When neutral Nb_Ta (site 2 of 2) in trigonal VNb3Ta2C3 (space group P3m1) (vs. pure elements, 36 atoms/cell) is calculated with GGA-PBEsol, the ΔEf is 0.19 eV.
When Fe_Te (site 5 of 5) in rhombohedral In7Te10 (space group R32) (on 1 of 20 sublattice sites) is calculated with r²SCAN+rVV10, the total spin magnetic moment of the cell is 2 μB and the largest atomic spin magnetic moment is 3.048 μB.
When the (010) surface plane of monoclinic iron(II) tantalate (space group C2/m) (3.8 Å thick film) is calculated with MACE-MPA-0 (machine-learned potential), the γ_surf is 0.69 J/m2.
We ran r²SCAN on Sr_Ba in tetragonal BTO (on 1 of 8 sublattice sites) and found that its a-axis lattice constant is 3.965 Å, its cell length c is 4.086 Å, its mean dopant–neighbour distance over the 12 closest atoms is 2.803 Å and its volume change per atom is -1.051 %.
We ran vdW-DF2 on the (0001) surface of Fe4CoAl2 (space group R-3m) (11.5 Å film) and found that its work function φ is 4.71 eV.
When the (110) surface plane of tetragonal Zn2Pd3Nb (space group P4/mmm) (6.0 Å thick film) is calculated with GGA-PBEsol, the γ_surf is 1.91 J/m2.
When Ag substituting for Au in Mg4AuZn3 (space group R-3m) (1 in 4) is calculated with AM05, the DOS within ~0.4 eV of EF is 0.303 states/eV per atom.
When tetragonal Sn4Rh (space group I41/acd) is calculated with HSE03 (remark: doubtful), the DOS within ~0.4 eV of EF is 0.325 states/eV per atom.
When the (110) surface plane of quaternary Heusler SnCoRhMn (space group F-43m) (4.3 Å thick film) is calculated with GGA-PBEsol, the nearest-neighbor distance averaged over all atoms is 2.502 Å, the film thickness measured between the outermost atomic centers is 2.639 Å and the minimum interatomic distance is 2.433 Å.
We ran GGA-PBEsol on Mn_Ta in tetragonal AlNi9Ta2 (space group P4/mmm) (on 1 of 8 sublattice sites) and found that its substitution energy E_sub is -0.21 eV.
We ran vdW-DF-cx on the (010) surface plane of orthorhombic CuPdLa2 (space group Amm2) (7.9 Å thick film) and found that its work function φ is 2.30 eV.
We ran r²SCAN on the (101) surface plane of tetragonal Cu2La2Mg (space group P4/mbm) (3.5 Å thick film) and found that its work function φ is 2.93 eV.
Measurements on undoped TeO2 (amorphous) find an optical gap of 3.79 eV (UV optical absorption). We ran RS-DDH on Mn_Te in orthorhombic tellurium dioxide (space group P212121) (on 1 of 8 sublattice sites) and found that its computed largest energy gap near the Fermi level is 2.996 eV, its computed occupied-unoccupied gap is 2.996 eV, its total spin magnetic moment of the cell is 3 μB and its largest atomic spin magnetic moment is 2.804 μB.
We ran PET-MAD-S 1.6 (machine-learned potential) on Al_Mo in γ-molybdenum monocarbide (space group P-6m2) (on 1 of 18 sublattice sites) and found that its substitution energy E_sub is 1.67 eV.
When monoclinic Sn2Pd4Ca3 (space group C2/m) is calculated with vdW-DF2 (remark: doubtful), the DOS within ~0.2 eV of EF is 0.460 states/eV per atom.
We ran r²SCAN+rVV10 on the (110) surface of Cs2LiFeCl6 (space group Fm-3m) (10.6 Å film) (remark: not the ground state; doubtful: it includes the strain energy of another functional's geometry) and found that its γ_surf is 0.30 J/m2.